DFT results

compound; space group; system; functional; remark; result
TiAlN2; I41/amd; C migration by the interstitial mechanism, at rest C takes a site of N and pushes that atom out, in the fastest direction, within the (001) plane; PBEsol + harmonic transition-state theory on rescaled r2SCAN geometries and vibrations; "not checked against measurements; most of the impurity would be trapped at vacancies, so a measured diffusivity would be lower"; "base-10 logarithm of the diffusivity D (m²/s) at 100 °C -33.3; base-10 logarithm of the diffusivity D (m²/s) at 400 °C -21.5; base-10 logarithm of the diffusivity D (m²/s) at 800 °C -16.0; diffusion activation energy Q (from the slope of the Arrhenius plot at 400 °C) 1.96 eV; log₁₀[D₀/(m² s⁻¹)] at 400 °C -6.8"
Ti5Si3; #193; iron impurity atoms dissolved, element-rich limits at μi = μi(pure element) or where a vacancy formation energy reaches zero, other compounds neglected; RPBE on r2SCAN geometries; "the same calculation in r2SCAN missed its lab check; this route is in doubt"; "equilibrium Ea for Ti-vacancy-assisted diffusion from the ground-state site, Ti-rich 5.69 eV; equilibrium activation energy for diffusion by the Ti vacancy mechanism, relative to its most stable site (Si-rich limit) 3.97 eV"